tetragonal Ba2AgLiTe2F2 in P-4m2, [001]–[100] shear strain: +6.75%
functional: DD-RSH-CAM
onset energy of strong light absorption (abs. coeff. 10/μm): 4.016 eV
optical reflectance for 589 nm light: 15.66 %
n(589 nm): 2.310
k (589 nm): 0.000
n(193 nm): 1.851
k (193 nm): 2.019

zircon-type gadolinium vanadate, under uniaxial strain of -0.8% in the [001] direction
functional: GGA-PBEsol
largest on-site spin moment: 6.784 μ_B
strain energy: 0.773 meV/atom
uniaxial tensile stress (negative in compression): -2.111 GPa

trigonal CdHg5S5Se in P3m1
functional: r²SCAN
C44: 12.20 GPa
ν_H: 0.382
polycrystalline longitudinal sound velocity: 3.285 km/s
S-wave velocity of the polycrystalline material: 1.437 km/s
Debye temperature from elastic constants: 161.7 K

monoclinic PdCo2Pt5Ni2 in P2/m, under uniaxial strain of +2% in the [100] direction, other dimensions fixed
functional: HSE06
computed band gap E_g: 0.00 eV

triclinic C3H7SbO2 in P-1
functional: HSE06+D3
computed band gap E_g: 4.77 eV

trigonal Cd5ZnS5Te in P3m1
functional: Stillinger-Weber (force field)
C44: 31.64 GPa
ν_H: 0.273
polycrystalline longitudinal sound velocity: 4.782 km/s
S-wave velocity of the polycrystalline material: 2.671 km/s
Debye temperature from elastic constants: 302.0 K

orthorhombic ordered Hg0.6Zn0.4S0.4Te0.6 in Imm2
functional: GGA-PBEsol
Voigt–Reuss–Hill shear modulus: 16.53 GPa
isotropic Young's modulus in the Voigt–Reuss–Hill (VRH) scheme: 44.86 GPa
ν_H: 0.357
polycrystalline longitudinal sound velocity: 3.245 km/s
S-wave velocity of the polycrystalline material: 1.532 km/s
Debye temperature from elastic constants: 169.4 K

orthorhombic CaAgZnSi2 in F222, F222 ordering
functional: HSE06
remark: doubtful: it includes the strain energy of another functional's geometry
E_f: -0.30 eV atom⁻¹

orthorhombic WAu3 in Pmmn
functional: EAM (force field)
bulk modulus B_0: 166 GPa

hexagonal graphite (carbon), under uniaxial strain of +1.5% in the [1-100] direction
functional: r2SCAN+rVV10
unit-cell edge length a: 2.484 angstrom
lattice parameter c: 6.660 angstrom
crystal density: 2.262 g/cm^3
average nearest-neighbor distance: 1.423 angstrom
d_min(C–first shell): 1.423 angstrom
longest C–X distance (X = first-shell neighbor): 1.437 angstrom
lab value: unstrained C (graphite, P63/mmc): a = 2.456, c = 6.706 Å, density 2.25 g/cm³ (fibre)

PuB6 in P4/mmm
functional: LDA
magnetic moment: 0.00 Bohr magnetons per atom

tetragonal ordered CdS0.25Se0.5Te0.25 in P-4m2
functional: LDA
remark: doubtful: it includes the strain energy of another functional's geometry
E_f: -0.51 eV atom⁻¹

orthorhombic Cd3SnSe3Te in Amm2
functional: r²SCAN
crystal density: 6.743 g/cm^3
average nearest-neighbor distance: 2.876 angstrom
unit-cell edge length a: 4.171 angstrom
unit-cell edge length b: 11.67 angstrom
lattice parameter c: 8.304 angstrom
avg. NN distance at the Cd site (6 neighbors): 2.918 angstrom

MgBeCd4S6 in Cm, on the lattice of MgBeHg4S6
functional: GGA-PBEsol
computed band gap E_g: 1.73 eV

cubic Rb3MnH6 in Fm-3m
functional: HLE17
mean density of states in a window of roughly ±0.2 eV centred on E_F: 0.274 states/eV per atom
spin polarization ratio near the Fermi energy: 100 %
largest on-site spin moment: 3.759 μ_B

tetragonal CoAg6Al in P4/mmm
functional: r²SCAN
computed band gap E_g: 0.00 eV

rhombohedral potassium hexachlorocadmate in R-3c, under biaxial strain of -3% in the (0001) plane
functional: HSE06
ε_zz (z normal to the (0001) plane): 1.830 %

tetragonal HfVO4 in I41md, under uniaxial strain of +1% in the [100] direction
functional: r²SCAN
cell volume per atom: 11.2 Å³ per atom

Hg3Sn2Se5 in I4/mmm
functional: PET-OMat-S (machine-learned potential)
frequency of the lowest Γ-point optical mode (negative values denote imaginary frequencies): 19.40 cm⁻¹

triclinic C3H6N8 in P-1, under biaxial strain of +2% in the (001) plane
functional: HISS
computed lowest direct bandgap: 5.973 eV

Ag2Sn3Pb in Pn-3m
functional: r²SCAN
crystal density: 8.222 g/cm^3
average nearest-neighbor distance: 2.945 angstrom
unit-cell edge length a: 6.802 angstrom
avg. NN distance at the Ag site (8 neighbors): 2.945 angstrom

Ni3Cu5 in P4mm, +2% uniaxial strain along [110]
functional: EAM (force field)
strain energy: 2.032 meV/atom
uniaxial tensile stress (negative in compression): 2.661 GPa

MgCd6Se5Te2 in R3m
functional: r²SCAN
crystal density: 5.261 g/cm^3
average nearest-neighbor distance: 2.673 angstrom
unit-cell edge length a: 4.417 angstrom
lattice parameter c: 75.58 angstrom
avg. NN distance at the Cd site (4 neighbors): 2.705 angstrom

monoclinic CuAsSe4 in C2/m, [100]–[010] shear strain: +3.6%
functional: GGA-PBEsol
average nearest-neighbor distance: 2.501 angstrom
d_min(Cu–first shell): 2.469 angstrom
longest Cu–X distance (X = first-shell neighbor): 2.617 angstrom